When an inhibitor layer of bis(dimethylamino)dimethylsilane (bound by SiMe2(NMe2)2 + H* → SiC4H12N* + C2H7N) on amorphous HfO2 with 6.7 OH/nm² (1.19 nm² of surface per supercell) is calculated with HSE06-D3(BJ)//r²SCAN+rVV10 (remark: r2SCAN+rVV10 missed its lab check on layers' densities and losses; one patch of a glass that a learned potential made; sensitive to the site; the full layer is bonded otherwise than a lone molecule), the ΔE_rxn per added molecule, 0.8 → 1.7 nm⁻² is -1.41 eV and the ΔE_rxn per added molecule, 1.7 → 2.5 nm⁻² is -0.76 eV.
When the aqueous cleavage of the Si-Si bond of Si(OH)-Si across the dimer of a nine-atom cage cut from Si(100) and capped with H (a cluster model of silicon) by HF2⁻ (3 further explicit waters, etchant at 1 mol/L, associative path) is calculated with ωB97M-V/SMD//B3LYP-D4 (remark: this method missed its lab check), the Gibbs free energy barrier at 25 °C (largest rise from the reactants or any preceding minimum) is 49.8 kJ/mol, the log10(k_Eyring/s⁻¹) per bond at 25 °C with 1 mol/L etchant is 4.1 and the log_10 of the per-bond second-order Eyring rate constant (M⁻¹ s⁻¹) at 25 °C in the dilute limit is 4.1.
When the reaction Sc(MeCp)3* → Sc(MeCp)2* + (MeCp)* on Al/Sc-terminated Al3Sc(111) is calculated with optB88-vdW//rev-vdW-DF2 (remark: this method puts whole depositions too far uphill), the reaction energy for separately adsorbed reactants and products is -0.67 eV.
When the reaction Ru(EtCp)2 → C14H17Ru* + H* (by C-H scission; Ru(EtCp)2 = bis(ethylcyclopentadienyl)ruthenium) at a full inhibitor layer of ethanol (bound by EtOH → C2H5O* + ½ H2; 4.7 per nm²), less one molecule per cell, on bare Cu(111) (1.48 nm² cell, gas at 10 Pa) is calculated with transition-state theory on rev-vdW-DF2//r²SCAN+rVV10 (remark: not checked against measurements; an unconfirmed saddle; the inhibitors move aside, over an unknown barrier; with estimated vibrations), the Arrhenius activation energy referenced to the adsorbed state at 250 °C is 1.38 eV, the log10[k(250 °C)/s⁻¹] for the adsorbed precursor state reacting is 0.6, the log10(k_rev/s⁻¹) at 250 °C is 4.3 and the log10 of the reaction probability per surface collision at 250 °C is -12.6.
We ran optB88-vdW//rev-vdW-DF2 on cyclo[CCCH(O)CHCH]* on Ru(10-15) (remark: the same calculation in rev-vdW-DF2 missed its lab check) and found that its formation energy E_f with respect to gaseous H2O, CH4 and H2 is 5.11 eV.
We ran rev-vdW-DF2 on the reaction SiF* → F* + Si* on Ni/Si-terminated NiSi(010) (axes b < a < c) (remark: not checked against measurements) and found that its reaction energy for separately adsorbed reactants and products is 0.03 eV.
When the etch step (*Si)3Si(CH3) + H2O(g) + H2O(g) → (*Si)3Si(OH) + CH4(g) + H2O(g) (H2O replacing CH3, with a second H2O as the proton's relay) on Si(111):CH3 (one CH3 bound to each first-layer Si) (simulation box with 1.15 nm² in-plane area) is calculated with HSE06-D3(BJ)//r²SCAN+rVV10 (remark: r2SCAN+rVV10 missed its lab check on barriers), the activation energy from the adsorbed state is 3.44 eV, the ΔE‡ measured from the separated reactants is 2.99 eV and the reverse barrier from the adsorbed products is 4.17 eV.
When the reaction O-HfCl3* + H2Se → O-HfCl2(SeH)* + HCl (co-reactant's ligand exchange; following O-H* + HfCl4 → O-HfCl3* + HCl; the grafted Hf is bonded to one O and one OH of the surface) on OH-terminated α-cristobalite SiO2(101), 4.9 single SiOH/nm² (slab model with a 1.63 nm² lateral cell) is calculated with transition-state theory on HSE06-D3(BJ)//r²SCAN+rVV10 (remark: r2SCAN+rVV10 missed its lab check on barriers; a lower path may exist; the products lie above the transition state), the base-10 logarithm of the per-site rate (s⁻¹, per free site) of barrier crossing from the gas at 1 Torr and 100 °C is -4.4, the base-10 logarithm of the per-site rate (s⁻¹, per free site) of barrier crossing from the gas at 1 Torr and 200 °C is -3.2, the base-10 logarithm of the per-site rate (s⁻¹, per free site) of barrier crossing from the gas at 1 Torr and 300 °C is -2.4, the base-10 logarithm of the per-site rate (s⁻¹, per free site) of barrier crossing from the gas at 1 Torr and 400 °C is -1.8, the log k (base 10, s⁻¹) referenced to the adsorbed state, T = 100 °C is 0.4 and the log k (base 10, s⁻¹) referenced to the adsorbed state, T = 200 °C is 2.9.
When the perovskite polymorph of SrTiO3 ((001) film at +1% biaxial strain, space group Ima2, pseudocubic axes a ≤ b) is calculated with r²SCAN+rVV10 (remark: not checked against measurements; omits the quantum motion that keeps real SrTiO3 non-polar), the mean polar off-centring of titanium along the a axis is 0.082 Å, the average polar displacement of Ti along b is 0.082 Å and the average c-axis polar displacement of titanium atoms is 0.000 Å.
When polar orthorhombic (Pca21) Hf0.5Zr0.5O2 with Ge on 6.25% of the cation sites ((111) film at 0% biaxial strain, one quasi-random Hf15Zr15Ge2O64 cell) is calculated with HSE06 on r²SCAN+rVV10 geometries (remark: not checked against measurements), the calculated VBM–CBM gap (counting any defect levels) is 5.56 eV.
We ran scalar-relativistic Hartree-Fock on a free pair of neutral chlorine and technetium atoms (state: lowest found, energy reference: free atoms) (remark: not checked against measurements) and found that its interatomic potential energy U(r) at r = 0.6 Å is 774.5 eV, its interatomic potential energy U(r) at r = 0.7 Å is 475.0 eV, its interatomic potential energy U(r) at r = 0.8 Å is 297.3 eV, its interatomic potential energy U(r) at r = 0.9 Å is 184.6 eV, its interatomic potential energy U(r) at r = 1 Å is 115.6 eV and its interatomic potential energy U(r) at r = 1.1 Å is 74.71 eV.
When interstitial molecular O2 in amorphous indium zinc oxide (In:Zn = 1:3) (void-adjacent site, q = 0 geometry: triplet O2, no metal bond on one O, d(O–Zn) = 2.30 Å for the other, E_F = E_CBM, referenced to gas-phase O2) is calculated with r2SCAN (remark: a learned potential made the glass; not checked against measurements, and a related check on crystals missed; without dispersion; one site in one model), the energy required to form the defect in charge state 0 is 1.02 eV, the energy required to form the defect in charge state -1 is 0.69 eV and the energy required to form the defect in charge state -2 is 0.55 eV.
When the removal of one surface atom as SiBr4(g) on Si0.5Ge0.5(100)-(2×1) with one H per dimer atom, after substituting Br for 6.5 H per nm² (periodic surface cell, 1.23 nm² in area) is calculated with HSE06//r²SCAN+rVV10 (remark: not checked against measurements; an upper bound; one random arrangement of the alloy), the lowest removal energy found among the sites, with any ligands supplied by the surface is 3.35 eV.
We ran optB88-vdW//r²SCAN+rVV10 on the reaction [C3H4F3S]* + MoO2Cl2 → Cl* + [C3H4F3S]MoO2Cl at a full inhibitor layer of CF3C2H4SH (bound by CF3C2H4SH + NH2* → C3H4SF3* + NH3; 3.4 per nm²) on a-Si3N4 surface bearing 4.3 NH2 groups and 4.3 NH groups per nm² (1.16 nm² of surface per supercell) (remark: not checked against measurements; its edge-sharing tetrahedra may be unusually reactive; one patch of a glass that a learned potential made; the slab has a lower form) and found that its energy change of reaction from isolated reactants to adsorbed products is -0.82 eV and its overall reaction energy, separated reactants to separated products is 0.43 eV.
We ran harmonic transition-state theory on rev-vdW-DF2 on cleavage of the Hf–N(CH3)2 bond in adsorbed Hf(N(CH3)2)(NH), yielding Hf(NH)* + N(CH3)2*, on Hf/N-terminated HfN(100) (remark: this method missed its lab check on barriers; the program warned about an electronic state) and found that its log10(k_1/s⁻¹), forward step, T = 200 °C is -0.7, its log10(k_1/s⁻¹), forward step, T = 300 °C is 1.6, its log10(k_1/s⁻¹), forward step, T = 400 °C is 3.3 and its log10 of the backward rate constant in site⁻¹ s⁻¹ at 300 °C and unit coverages is 9.0.
When the gas-phase reaction Rh(iPr-amd)(cod) + NH3 → Rh(NH2)(cod) + HiPr-amd (cod: 1,5-cyclooctadiene, iPr-amd: N,N'-diisopropylacetamidinato) is calculated with ωB97M-V//PBE0-D3(BJ) (remark: not checked against measurements; the saddle lies below the separated products; the barrier from the reactants' complex may be much higher), the one-step barrier height in enthalpy at 298 K with respect to the free reactants is 10.9 kJ/mol, the activation Gibbs energy ΔG‡ at 298 K and 1 bar for a single step, with separated reactants as the zero of energy is 61 kJ/mol, the activation Gibbs energy ΔG‡ at 500 K and 1 bar for a single step, with separated reactants as the zero of energy is 95 kJ/mol and the activation Gibbs energy ΔG‡ at 700 K and 1 bar for a single step, with separated reactants as the zero of energy is 128 kJ/mol.
We ran r²SCAN-D4//ωB97X-D3(BJ) on electron-impact ion-pair formation from gas-phase B(SH)3 yielding B(SH)2⁺ and SH⁻ (remark: not checked against measurements) and found that its thermochemical reaction threshold ΔE(0 K) is 8.99 eV.
We ran ωB97M-V//ωB97X-D3(BJ) on the gas-phase ion-pair formation e⁻ + SiMe2(OSiMe3)2 → (CH3)2SiOSi(CH3)2OSi(CH3)3⁺ + CH3⁻ + e⁻ (parent molecule: octamethyltrisiloxane) (remark: not checked against measurements) and found that its thermochemical reaction threshold ΔE(0 K) is 9.46 eV.
When C substituting for As in cubic boron monoarsenide (charge -1, atom: As with 4 B at 2.06 to 2.14 Å, 3.3 Å from the defect) is calculated with PBEsol ΔSCF on r²SCAN geometries (remark: such values missed their lab check), the As 3d BE shift vs. pristine crystal is -0.47 eV.
We ran RPBE//r²SCAN+rVV10 on the reaction SiH2I2(g) → SiH2I* + I* (dissociative adsorption) at the two atoms of one dimer (bare Ge and bare Ge) on otherwise H-terminated Ge(001)-(2×1) (slab model with a 2.56 nm² lateral cell) (remark: not checked against measurements) and found that its adsorption energy before reaction (negative if bound) is 0.20 eV and its reaction energy ΔE, separated reactants → product is -1.11 eV.
We ran r²SCAN + Boltzmann transport with electron-phonon scattering on MoNiP2 in P63/mmc (remark: this method missed its lab check on Hall coefficients for a constant mean free path) and found that its weak-field ordinary Hall coefficient at 295 K with the magnetic field along the a axis is 5.58 ×10⁻¹⁰ m³/C, its ordinary weak-field Hall coefficient at 295 K with the field along the c axis (negative for electron-like carriers) is -8.00 ×10⁻¹⁰ m³/C, its directional mean of the ordinary Hall coefficient for ω_cτ ≪ 1 at 295 K (R_H < 0 for electrons) is 1.05 ×10⁻¹⁰ m³/C and its phonon-limited Hall mobility at 295 K from direction-averaged transport coefficients is 4.9 cm²/(V s).
When the aqueous cleavage of the Si-H bond of SiH(SiH3)2-H (a cluster model of silicon) by HF with HCl (3 further explicit waters, etchant at 1 mol/L, its parts already together, direct path with no adduct) is calculated with LC-ωPBE-D3(BJ)/SMD//B3LYP-D4 (remark: this method missed its lab check; the change with temperature is unreliable), the log10(k_Eyring/s⁻¹) per bond at 80 °C with 1 mol/L pre-associated etchant is -3.1.
When orthorhombic Pd2Tl in Pnma (at the r2SCAN equilibrium geometry, lattice constants ordered b < a < c) is calculated with PBEsol + Boltzmann transport with a constant mean free path (remark: the same calculation in r2SCAN missed its lab check; so anisotropic that a polycrystal's value can lie far from the mean), the weak-field ordinary Hall coefficient at 295 K with the magnetic field along the a axis is 0.929 ×10⁻¹⁰ m³/C, the ordinary Hall coefficient R_0 at 295 K in a weak field parallel to b (negative for electron-like carriers) is -2.93 ×10⁻¹⁰ m³/C, the ordinary weak-field Hall coefficient at 295 K with the field along the c axis (negative for electron-like carriers) is 3.88 ×10⁻¹⁰ m³/C and the directional mean of the ordinary Hall coefficient for ω_cτ ≪ 1 at 295 K (R_H < 0 for electrons) is 0.627 ×10⁻¹⁰ m³/C.
When the splitting of adsorbed CO into C and O adatoms on Al/Co-terminated CoAl(110) is calculated with RPBE//rev-vdW-DF2, the reaction barrier measured from the adsorbed reactant is 2.34 eV and the apparent activation energy relative to the gas-phase reactant is 0.44 eV.